HfTiB3 (space group Cmcm)
functional: r²SCAN
bulk modulus: 238 GPa